crystal & symmetry & case & theory & remark & result \\
\hline
amorphous-phase Ga₂O₃ & - & O atom (bonded to 3 Ga at 1.82 to 1.94 Å), defect-free, melt-quenched sample 7 & HSE06 on r²SCAN geometries & such values missed their lab check; a learned potential made the glass & nuclear quadrupole coupling constant C_Q of ¹⁷O 5.53 MHz \\
vitreous Ta₂O₅ & - & one Kr atom, at one cell's bottleneck, in a ring of 6 Ta and 6 O atoms, centred 1.27 Å from the nearest atom of the undisturbed glass, closest contact Kr to O 2.65 Å, at the transition state & r²SCAN+rVV10 & a learned potential made the glass; bonds of the glass change & highest harmonic vibrational wavenumber of the guest in the rigid glass 210 cm-1; ω_harm of the guest (2nd highest mode, fixed host) 200 cm-1 \\
amorphous In-Ga-Zn oxide (In:Ga:Zn = 2:3:1) & - & O atom (neighbours Ga at 1.85 Å (which has 4 O), In at 2.09 Å (5 O), In at 2.17 Å (5 O); 2.74 Å from the defect) at an O vacancy with one H 3.4 Å away (charge -1; as H on metal; the missing O was bonded to 2 In, 1 Ga and 1 Zn; the metals nearest to the vacant site are In at 1.5 Å, In at 1.8 Å, In at 2.6 Å, In at 2.8 Å and Ga at 3.4 Å) & HSE06 on r²SCAN geometries & such values missed their lab check; a learned potential made the glass; metals trap two of the electrons, and in HSE06 such forms are almost never as stable as charge +1 & nuclear quadrupole coupling constant C_Q of ¹⁷O 6.02 MHz; quadrupole asymmetry parameter η 0.23 \\
amorphous mixed oxide of indium, gallium and zinc in the atomic proportions 1:3:6 & - & H atom (neighbours Zn at 1.63 Å (which has 2 O), Zn at 1.69 Å (3 O); nearest O at 2.59 and 2.66 Å) at an O vacancy holding one H (charge 0; as H on metal; the missing O was bonded to 1 Ga and 3 Zn; nearest metals Zn at 1.6 Å, Ga at 1.8 Å, Zn at 2.2 Å, Zn at 2.7 Å and Zn at 3.5 Å) & LAK on r²SCAN geometries & a learned potential made the glass; this form is never the stable one in HSE06 & spin-up minus spin-down s-electron count in the atomic PAW sphere 0.038 electrons \\
GaN(101̄0) with all Ga on-top sites singly occupied by NH₂ and all N on-top sites by H & - & band of the Si-N stretch of NH bonded to Ga and Si (mixed with the skeletal bend at Si bonded to three C and N; one mode per cell) at the reacting site after the step N-H* + SiMe3(NMe2) → N-SiMe3* + HNMe2, simulation cell of 1.0 nm² & r²SCAN+rVV10 & not checked against measurements; the product may have lower forms & infrared intensity I_⊥ (per cell, field perpendicular to the surface plane) 110 km/mol \\
Mn_5 on clean MgO(100) & - & most stable cluster geometry obtained, surface reaction not included & DFT-PBEsol & the same calculation in r2SCAN+rVV10 missed its lab check; a cluster changed between flat and heaped in this method & cluster binding energy per atom vs. separated adatoms on the surface (positive = bound) 1.22 eV; detachment energy of one atom to an isolated adatom 1.91 eV; E_b = (E_slab + n E_atom − E_cluster/slab)/n 2.28 eV; energy cost of dividing into two surface-bound clusters with 3 and 2 atoms 3.11 eV \\
rhodium aluminide & Pm3̄m, cubic & substitutional gallium on the aluminum site, rich limits from the elemental reference phases or the onset of spontaneous vacancy formation, neglecting secondary compound phases & RPBE on r²SCAN geometries & not checked against measurements & solution energy of Ga under Rh-rich conditions, relative to bulk Ga -1.04 eV; solution energy of Ga under Al-rich conditions, relative to bulk Ga 0.54 eV \\
bare Cu(100) & - & surface Cu atom (bonded to 8 Cu, and to Si of the adsorbate; level with the adsorbate-free surface's top heavy atom) beside reacted SiH3(NiPr2) (split into C6H16NSi (on Cu) and H (on Cu)), coverage 0.99 per nm² & PBEsol ΔSCF on r²SCAN+rVV10 geometries & its lab check passed, but had no case like this; other products may be lower & Cu 2p3/2 core-level binding energy relative to E_F (calibrated against one experimental peak) 932.82 eV; Cu 2p3/2 core-level shift with respect to the substrate line 0.01 eV \\